Simulation summary

DFT-r2SCAN gives YNiGe [Imm2] a d_NN(Ni–Ge) of 2.43 Å, a d_NN(Y–Ni) of 2.87 Å and a d_NN(Y–Ge) of 2.92 Å. DFT-r2SCAN gives Zr6ZnIn [Pm-3] a computed electronic band gap of 0.00 eV.